Computed values

PBE0-D3(BJ)//ωB97X-D3(BJ) predicts that the gas-phase ion-pair formation e⁻ + MoCp(NH2) → Mo(NH2)⁺ + Cp⁻ + e⁻ (remark: not checked against measurements) has a thermochemical threshold energy at 0 K of 8.78 eV.
B2GP-PLYP-D3(BJ)//ωB97X-D3(BJ) predicts that the gas-phase dissociative ionization e⁻ + Hf(MeCp)(NMe2)3 → Hf(NMe2)3 + MeCp⁺ + 2 e⁻ (remark: not checked against measurements; a ground state's spin is unsure) has a thermochemical threshold energy at 0 K of 12.36 eV.
PBE0-D3(BJ)//ωB97X-D3(BJ) predicts that the gas-phase ion-pair formation e⁻ + GeH2(iBu) → GeH2⁻ + iBu⁺ (rearranged) + e⁻ (remark: not checked against measurements) has a thermochemical threshold energy at 0 K of 7.39 eV.
B2GP-PLYP-D3(BJ)//ωB97X-D3(BJ) predicts that the process e⁻ + Si(OH) → Si⁻ + OH (DEA, gas phase) (remark: not checked against measurements) has a thermochemical threshold energy at 0 K of 3.77 eV.
r²SCAN-D4//ωB97X-D3(BJ) predicts that the gas-phase ion-pair formation e⁻ + C6F5 → C6F4⁺ (SMILES Fc1c#cc(F)c(F)c1F) + F⁻ + e⁻ (parent molecule: pentafluorophenyl radical) (remark: not checked against measurements) has a thermochemical threshold energy at 0 K of 10.40 eV.
ωB97M-V//ωB97X-D3(BJ) gives the gas-phase ion-pair formation e⁻ + HfCl4(OMe2) → HfCl3(OMe2)⁺ + Cl⁻ + e⁻ (remark: not checked against measurements) a thermochemical threshold energy at 0 K of 7.12 eV.
ωB97M-V//ωB97X-D3(BJ) predicts that the gas-phase dissociative electron attachment e⁻ + C6F14 → CF3CF2CFCF2CF2CF3 + F⁻ (parent molecule: perfluorohexane) (remark: not checked against measurements) has a thermochemical threshold energy at 0 K of 1.49 eV.
r²SCAN-D4//ωB97X-D3(BJ) predicts that the gas-phase ion-pair formation e⁻ + Nb(NH2)3 → Nb(NH2)2⁺ + NH2⁻ + e⁻ (remark: not checked against measurements) has a thermochemical threshold energy at 0 K of 9.50 eV.